Compound	Space group	System	Functional	Result
CaSrNF	R3m	+1% biaxial strain in the (0001) plane, other dimensions held	GGA-PBEsol	lowest Γ-point phonon frequency excluding acoustic modes (imaginary reported as negative) 113.8 cm^-1; ε_∞ (isotropic average) 4.614; orientationally averaged refractive index in the long-wavelength limit 2.148
ErAuAl	F-43m	-	GGA-PBE	lowest Γ-point phonon frequency excluding acoustic modes (imaginary reported as negative) 105.7 cm^-1